Computed values

[r2SCAN+rVV10] vacuum-separated ZrO₂ (101) slab containing 8 cation planes and constructed from the non-centrosymmetric orthorhombic structure (space group Pca2_1), polar axis c, with 1 × (O replaced by NH) on each face per 37 Å² cell (remark: the same calculation in HSE06 missed its lab check; it may have no barrier to the lower form; sensitive to the arrangement of H; only metastable; the k-mesh can miss a band edge): ionisation potential from the bulk valence band maximum at the positively polarised face = 5.43 eV, ionization energy from the bulk VBM at the negative polar surface = 7.71 eV
[HSE06 on r2SCAN+rVV10 geometries] a free-standing (001) film of 8 cation layers cut from monoclinic (P21/c) HfO2, with 2 H2O taken up on each face per 26 Å² cell (remark: not checked against measurements; sensitive to the arrangement of H; the k-mesh can miss a band edge): VBM depth below the mean vacuum level of the two faces = 7.04 eV, electron affinity averaged over both surfaces = 1.32 eV, calculated electronic band gap (counting any surface states) = 5.72 eV
[r2SCAN+rVV10] a free-standing (010) film of 2 cation layers cut from polar orthorhombic (Pca21) Hf0.5Zr0.5O2, polar axis c, Hf and Zr in alternate planes, bare (remark: not checked against measurements; the film left that phase as it relaxed, and what it became depends on the search; the k-mesh can miss a band edge): VBM depth below the mean vacuum level of the two faces = 7.68 eV, electron affinity averaged over both surfaces = 3.67 eV, calculated electronic band gap (counting any surface states) = 4.02 eV